Calculated properties

With HSE06 (partly with r2SCAN force constants) + T-matrix and Boltzmann transport, we obtain for Ce on C's site in C in Fd-3m (neutral) (remark: the same calculation in r2SCAN missed its lab check; from a small supercell, whose images affect the defect strongly) a critical defect density n_c for a 10% loss of lattice thermal conductivity (LTC) at 300 K of 1.2e+18 cm^-3 and a critical defect density n_c for a 50% loss of lattice thermal conductivity (LTC) at 300 K of 1.4e+19 cm^-3. With HSE06 (partly with r2SCAN force constants) + T-matrix and Boltzmann transport, we obtain for the Sc_Si defect in zinc-blende carborundum (defect charge -1, carrier-phonon scattering not included) (remark: the same calculation in r2SCAN missed its lab check on dopants that give free carriers; the defect's scattering is probably a little low; may not be converged in the phonon mesh; from a small supercell, whose images affect the defect strongly) a critical defect density n_c for a 10% loss of lattice thermal conductivity (LTC) at 300 K of 3.8e+18 cm^-3 and a critical defect density n_c for a 50% loss of lattice thermal conductivity (LTC) at 300 K of 9.1e+19 cm^-3. With PBEsol (partly with r2SCAN force constants) + T-matrix and Boltzmann transport, we obtain for the Li_Ge defect in germanium (-1 charge state with 2 unpaired e⁻, excluding scattering by free carriers) (remark: the same calculation in r2SCAN missed its lab check on dopants that give free carriers; leaves out scattering by the defect's spin or reorientation; rough, as its electronic state depends on the k-points; the host's gap nearly or wholly closes in this functional; rough, as an atom is too loosely held to be harmonic) a critical defect density n_c for a 10% loss of lattice thermal conductivity (LTC) at 300 K of 2.5e+18 cm^-3 and a critical defect density n_c for a 50% loss of lattice thermal conductivity (LTC) at 300 K of 4.8e+19 cm^-3. Calculations on In on Si's site in diamond cubic Si in Fd-3m (charge -1, no free-carrier scattering) with PBEsol (partly with r2SCAN force constants) + T-matrix and Boltzmann transport (remark: the same calculation in r2SCAN missed its lab check on dopants that give free carriers) yield a critical defect density n_c for a 10% loss of lattice thermal conductivity (LTC) at 300 K of 3.1e+18 cm^-3 and a critical defect density n_c for a 50% loss of lattice thermal conductivity (LTC) at 300 K of 8.3e+19 cm^-3. Calculations on the P_O defect in magnesium monoxide (uncharged, spin magnetic moment 1 μ_B) with PBEsol (partly with r2SCAN force constants) + T-matrix and Boltzmann transport (remark: the same calculation in r2SCAN missed its lab check; leaves out scattering by the defect's spin or reorientation; the change in the bonds probably reaches beyond the atoms calculated; sensitive to a small gap between the defect's levels) yield a critical defect density n_c for a 10% loss of lattice thermal conductivity (LTC) at 300 K of 1.1e+19 cm^-3 and a critical defect density n_c for a 50% loss of lattice thermal conductivity (LTC) at 300 K of 1.6e+20 cm^-3. Calculations on the Mn_Si defect in zinc-blende GeSi (ordered host lattice, charge-neutral defect, N↑ − N↓ = 3) with PBEsol (partly with r2SCAN force constants) + T-matrix and Boltzmann transport (remark: the same calculation in r2SCAN missed its lab check; leaves out scattering by the defect's spin or reorientation; rough, as its electronic state depends on the k-points; the real, disordered material conducts heat much less well) yield a critical defect density n_c for a 10% loss of lattice thermal conductivity (LTC) at 300 K of 5.6e+17 cm^-3 and a critical defect density n_c for a 50% loss of lattice thermal conductivity (LTC) at 300 K of 1.4e+19 cm^-3. Calculations on V_Hf in monoclinic hafnium(IV) oxide (defects of charge -4, no scattering by free electrons or holes, mean over crystal directions) with r2SCAN + T-matrix and Boltzmann transport (remark: this method missed its lab check on dopants that give free carriers; the defect's scattering is probably a little low; the change in the bonds probably reaches beyond the atoms calculated; the host's anharmonic force constants fit less well than usual; a lower structure may have been missed; this charge state may not be the stable one) yield a critical defect density n_c for a 10% loss of lattice thermal conductivity (LTC) at 300 K of 1.5e+19 cm^-3 and a critical defect density n_c for a 50% loss of lattice thermal conductivity (LTC) at 300 K of 2.1e+20 cm^-3. With PBEsol (partly with r2SCAN force constants) + T-matrix and Boltzmann transport, we obtain for the Sn_Ga defect in IGZO in R3m (ordered structure, charge state +1, phonon-carrier scattering neglected, directionally averaged) (remark: the same calculation in r2SCAN missed its lab check on dopants that give free carriers; the defect's scattering is probably a little low; the real, disordered material conducts heat much less well) a critical defect density n_c for a 10% loss of lattice thermal conductivity (LTC) at 300 K of 1.7e+20 cm^-3. With HSE06 (partly with r2SCAN force constants) + T-matrix and Boltzmann transport, we obtain for the Sb_Al defect in B3 aluminum monophosphide (defect charge +2, carrier-phonon scattering not included) (remark: the same calculation in r2SCAN missed its lab check on dopants that give free carriers; the defect's scattering is probably a little low) a critical defect density n_c for a 10% loss of lattice thermal conductivity (LTC) at 300 K of 3.3e+18 cm^-3 and a critical defect density n_c for a 50% loss of lattice thermal conductivity (LTC) at 300 K of 5.9e+19 cm^-3. Calculations on Bi on Al's site in alpha-Al2O3 (neutral, averaged over directions) with r2SCAN + T-matrix and Boltzmann transport (remark: this method missed its lab check; may not be converged in the phonon mesh) yield a critical defect density n_c for a 10% loss of lattice thermal conductivity (LTC) at 300 K of 1.1e+19 cm^-3 and a critical defect density n_c for a 50% loss of lattice thermal conductivity (LTC) at 300 K of 1.9e+20 cm^-3. Calculations on Mn on Ga's site in wurtzite GaN in P63mc (charge -1, 5 unpaired electrons, no free-carrier scattering, averaged over directions) with HSE06 (partly with r2SCAN force constants) + T-matrix and Boltzmann transport (remark: the same calculation in r2SCAN missed its lab check on dopants that give free carriers; the defect's scattering is probably a little low; leaves out scattering by the defect's spin or reorientation) yield a critical defect density n_c for a 10% loss of lattice thermal conductivity (LTC) at 300 K of 2.9e+19 cm^-3 and a critical defect density n_c for a 50% loss of lattice thermal conductivity (LTC) at 300 K of 4e+20 cm^-3. Calculations on the Li_Sn defect in rutile tin(IV) oxide in P4_2/mnm (defects of charge -3, no scattering by free electrons or holes, mean over crystal directions) with HSE06 (partly with r2SCAN force constants) + T-matrix and Boltzmann transport (remark: the same calculation in r2SCAN missed its lab check on dopants that give free carriers; the defect's scattering is probably a little low) yield a critical defect density n_c for a 10% loss of lattice thermal conductivity (LTC) at 300 K of 1.6e+19 cm^-3 and a critical defect density n_c for a 50% loss of lattice thermal conductivity (LTC) at 300 K of 2.1e+20 cm^-3. Calculations on Te on P's site in zinc-blende InP in F-43m (charge +1, no free-carrier scattering) with HSE06 (partly with r2SCAN force constants) + T-matrix and Boltzmann transport (remark: the same calculation in r2SCAN missed its lab check on dopants that give free carriers; the defect's scattering is probably a little low) yield a critical defect density n_c for a 10% loss of lattice thermal conductivity (LTC) at 300 K of 1.6e+18 cm^-3 and a critical defect density n_c for a 50% loss of lattice thermal conductivity (LTC) at 300 K of 4.4e+19 cm^-3. Calculations on the Au_Si defect in beta-trisilicon tetranitride (-3 charge state, Au relaxed off-center, excluding scattering by free carriers, orientationally averaged) with r2SCAN + T-matrix and Boltzmann transport (remark: this method missed its lab check on dopants that give free carriers; the defect's scattering is probably a little low; this method makes the pure crystal's conductivity far too high; a defect's relative effect may be much too large) yield a critical defect density n_c for a 10% loss of lattice thermal conductivity (LTC) at 300 K of 9.5e+17 cm^-3 and a critical defect density n_c for a 50% loss of lattice thermal conductivity (LTC) at 300 K of 1.5e+19 cm^-3. With HSE06 (partly with r2SCAN force constants) + T-matrix and Boltzmann transport, we obtain for F on O's site in monoclinic ZrO2 in P21/c (threefold O site, charge +1, no free-carrier scattering, averaged over directions) (remark: the same calculation in r2SCAN missed its lab check on dopants that give free carriers; the defect's scattering is probably a little low; the host's anharmonic force constants fit less well than usual) a critical defect density n_c for a 10% loss of lattice thermal conductivity (LTC) at 300 K of 4.2e+20 cm^-3. With r2SCAN + T-matrix and Boltzmann transport, we obtain for H on N's site in wurtzite AlN in P63mc (charge -2, H relaxed off the site, like an interstitial beside a vacancy, no free-carrier scattering, averaged over directions) (remark: this method missed its lab check on dopants that give free carriers; the defect's scattering is probably a little low; its structure depends on the supercell's size) a critical defect density n_c for a 10% loss of lattice thermal conductivity (LTC) at 300 K of 5.1e+18 cm^-3 and a critical defect density n_c for a 50% loss of lattice thermal conductivity (LTC) at 300 K of 6.9e+19 cm^-3. Calculations on the Mg_In defect in indium monoarsenide (defect charge -1, carrier-phonon scattering not included) with HSE06 (partly with r2SCAN force constants) + T-matrix and Boltzmann transport (remark: the same calculation in r2SCAN missed its lab check on dopants that give free carriers; the defect's scattering is probably a little low; the change in the bonds probably reaches beyond the atoms calculated) yield a critical defect density n_c for a 10% loss of lattice thermal conductivity (LTC) at 300 K of 2.3e+19 cm^-3 and a critical defect density n_c for a 50% loss of lattice thermal conductivity (LTC) at 300 K of 3.5e+20 cm^-3. Calculations on the Co_Al defect in aluminium arsenide (-1 charge state with 3 unpaired e⁻, excluding scattering by free carriers) with PBEsol (partly with r2SCAN force constants) + T-matrix and Boltzmann transport (remark: the same calculation in r2SCAN missed its lab check on dopants that give free carriers; the defect's scattering is probably a little low; leaves out scattering by the defect's spin or reorientation) yield a critical defect density n_c for a 10% loss of lattice thermal conductivity (LTC) at 300 K of 2.5e+19 cm^-3 and a critical defect density n_c for a 50% loss of lattice thermal conductivity (LTC) at 300 K of 3.5e+20 cm^-3. Calculations on the C_Ga defect in gallium monoarsenide (uncharged, spin magnetic moment 1 μ_B) with r2SCAN + T-matrix and Boltzmann transport (remark: this method missed its lab check; leaves out scattering by the defect's spin or reorientation; the change in the bonds probably reaches beyond the atoms calculated) yield a critical defect density n_c for a 10% loss of lattice thermal conductivity (LTC) at 300 K of 1.4e+19 cm^-3 and a critical defect density n_c for a 50% loss of lattice thermal conductivity (LTC) at 300 K of 1.8e+20 cm^-3. Calculations on Hf on Be's site in wurtzite BeO in P63mc (charge +2, no free-carrier scattering, averaged over directions) with r2SCAN + T-matrix and Boltzmann transport (remark: this method missed its lab check on dopants that give free carriers; the defect's scattering is probably a little low; rough, as an atom is too loosely held to be harmonic) yield a critical defect density n_c for a 10% loss of lattice thermal conductivity (LTC) at 300 K of 3.3e+18 cm^-3 and a critical defect density n_c for a 50% loss of lattice thermal conductivity (LTC) at 300 K of 4.7e+19 cm^-3. Calculations on the Ni_B defect in c-boron nitride (charge-neutral, N↑ − N↓ = 3) with r2SCAN + T-matrix and Boltzmann transport (remark: this method missed its lab check; leaves out scattering by the defect's spin or reorientation) yield a critical defect density n_c for a 10% loss of lattice thermal conductivity (LTC) at 300 K of 3.7e+18 cm^-3 and a critical defect density n_c for a 50% loss of lattice thermal conductivity (LTC) at 300 K of 7.3e+19 cm^-3. With r2SCAN + T-matrix and Boltzmann transport, we obtain for the Zr_B defect in cubic boron monoarsenide in F-43m (Zr relaxes away from the ideal site, net defect charge +1, phonon scattering by carriers not included) (remark: this method missed its lab check on dopants that give free carriers) a critical defect density n_c for a 10% loss of lattice thermal conductivity (LTC) at 300 K of 2.8e+17 cm^-3 and a critical defect density n_c for a 50% loss of lattice thermal conductivity (LTC) at 300 K of 2.9e+18 cm^-3. With PBEsol (partly with r2SCAN force constants) + T-matrix and Boltzmann transport, we obtain for the H_P defect in gallium monophosphide (H relaxes away from the ideal site, net defect charge +2, phonon scattering by carriers not included) (remark: the same calculation in r2SCAN missed its lab check on dopants that give free carriers; the defect's scattering is probably a little low; rough, as an atom is too loosely held to be harmonic) a critical defect density n_c for a 10% loss of lattice thermal conductivity (LTC) at 300 K of 4e+17 cm^-3 and a critical defect density n_c for a 50% loss of lattice thermal conductivity (LTC) at 300 K of 8.7e+18 cm^-3. With r2SCAN + T-matrix and Boltzmann transport, we obtain for the O_P defect in c-boron monophosphide (uncharged, spin magnetic moment 1 μ_B) (remark: this method missed its lab check; leaves out scattering by the defect's spin or reorientation) a critical defect density n_c for a 10% loss of lattice thermal conductivity (LTC) at 300 K of 8e+18 cm^-3 and a critical defect density n_c for a 50% loss of lattice thermal conductivity (LTC) at 300 K of 1.1e+20 cm^-3.